Simulation summary

## interstitial C at the asymmetric 35.4° grain boundary (1 -4 1)/(-11 -4 5) (Σ27) in fcc Rh, site ranked 117 of 129 from the most stable by a learned potential, 1.09 solute atoms per nm²
PBEsol + Landauer transport results
remark: the same calculation in r2SCAN missed its lab check on pure metals' clean boundaries
additional specific resistance due to the solute: 0.037 fΩ m²
resistance–area product (RA): 0.493 fΩ m²
mean electron reflectance with the (1 -4 1) grain as the incident side: 53.7 %
mean electron reflectance with the (-11 -4 5) grain as the incident side: 53.3 %
area-normalized Landauer conductance: 1.086 ×10¹⁵ S/m²

## C at the Σ3(111)[1-10] coherent twin boundary in fcc Cu, interstitially segregated, 1.51 solute atoms per square nanometre
r2SCAN + Landauer transport results
remark: this method missed its lab check on pure metals' clean boundaries; the solute hardly binds there; the solute's site lies off the boundary plane; may not be converged
additional specific resistance due to the solute: 0.196 fΩ m²
resistance–area product (RA): 0.222 fΩ m²
electron reflection coefficient R (mean): 19.9 %
area-normalized Landauer conductance: 0.8939 ×10¹⁵ S/m²

## Ti impurity at the bcc Mo Σ9 (114)[1-10] symmetric tilt GB, substitutional (Mo replaced), solute loading 4.75 atoms per nm²
LAK + Landauer transport results
remark: the same calculation in r2SCAN missed its lab check on pure metals' clean boundaries; may not be converged
additional specific resistance due to the solute: 0.024 fΩ m²
resistance–area product (RA): 0.983 fΩ m²
electron reflection coefficient R (mean): 53.8 %
area-normalized Landauer conductance: 0.5476 ×10¹⁵ S/m²

## N at the Σ5 (210)[001] symmetric tilt grain boundary in fcc Ir, interstitially segregated, 3.03 solute atoms per square nanometre
PBEsol + Landauer transport results
remark: the same calculation in r2SCAN missed its lab check on pure metals' clean boundaries; the solute changed the boundary's structure
additional specific resistance due to the solute: 0.167 fΩ m²
resistance–area product (RA): 0.618 fΩ m²
electron reflection coefficient R (mean): 56.0 %
area-normalized Landauer conductance: 0.9069 ×10¹⁵ S/m²

## Cl at the asymmetric 82° grain boundary (-1 3 -2)/(-1 0 1) in C54 TiSi2, lowest arrangement found, 4.97 solute atoms per nm², with a the shortest axis and c the longest
r2SCAN + Landauer transport results
remark: this method missed its lab check on pure metals' clean boundaries; the solute changed the boundary's structure; a lower structure may exist
additional specific resistance due to the solute: 0.93 fΩ m²
resistance–area product (RA): 2.93 fΩ m²
mean electron reflectance with the (-1 3 -2) grain as the incident side: 64.7 %
mean electron reflectance with the (-1 0 1) grain as the incident side: 65.6 %
area-normalized Landauer conductance: 0.2220 ×10¹⁵ S/m²

## Mn-decorated Σ7 (21-30)[0001] STGB of HCP Ru, substitutional (Ru replaced), solute loading 1.64 atoms per nm²
LDA + Landauer transport results
remark: the same calculation in r2SCAN missed its lab check on pure metals' clean boundaries; what a magnetic solute adds depends strongly on the functional; may not be converged
additional specific resistance due to the solute: 0.103 fΩ m²
resistance–area product (RA): 0.677 fΩ m²
electron reflection coefficient R (mean): 49.8 %
area-normalized Landauer conductance: 0.7361 ×10¹⁵ S/m²

## substitutional Zn on the Si site at the (112)[1-10] symmetric tilt grain boundary of C11b MoSi2, areal solute density 4.89 atoms/nm²
PBEsol + Landauer transport results
remark: the same calculation in r2SCAN missed its lab check on pure metals' clean boundaries; may not be converged; sensitive to the cell, as the crystal has few channels
additional specific resistance due to the solute: 7.3 fΩ m²
resistance–area product (RA): 21.0 fΩ m²
electron reflection coefficient R (mean): 75.2 %
area-normalized Landauer conductance: 0.03580 ×10¹⁵ S/m²

## P substituting for Ni at the Σ3 (112)[1-10] symmetric tilt grain boundary in CsCl-type NiAl, 2.49 solute atoms per nm²
PBEsol + Landauer transport results
remark: the same calculation in r2SCAN missed its lab check on pure metals' clean boundaries; may not be converged
additional specific resistance due to the solute: 0.428 fΩ m²
resistance–area product (RA): 0.709 fΩ m²
electron reflection coefficient R (mean): 42.7 %
area-normalized Landauer conductance: 0.6022 ×10¹⁵ S/m²

## Σ3 (112) symmetric tilt grain boundary about the [1-10] axis in CsCl-type RuAl, with Ta substituting for Ru, areal solute density 1.15 atoms/nm²
r2SCAN + Landauer transport results
remark: this method missed its lab check on pure metals' clean boundaries; may not be converged
additional specific resistance due to the solute: 0.221 fΩ m²
resistance–area product (RA): 0.876 fΩ m²
electron reflection coefficient R (mean): 54.4 %
area-normalized Landauer conductance: 0.6208 ×10¹⁵ S/m²

## C replacing Si at a (101) twin boundary in NiSi (MnP-type), areal solute density 0.99 atoms/nm²
PBEsol + Landauer transport results
remark: the same calculation in r2SCAN missed its lab check on pure metals' clean boundaries; a lower structure may exist; may not be converged
additional specific resistance due to the solute: 0.44 fΩ m²
resistance–area product (RA): 2.05 fΩ m²
electron reflection coefficient R (mean): 56.4 %
area-normalized Landauer conductance: 0.2757 ×10¹⁵ S/m²